Simulation summary

| compound | symmetry | case | method | remark | density of states within about 0.4 eV of the Fermi level [states/eV per atom] |
|---|---|---|---|---|---|
| fluorite-type Sn2Pt | #225 | iron substituting for platinum, site fraction 1/8 | DFT (PBEsol) | doubtful | 0.367 |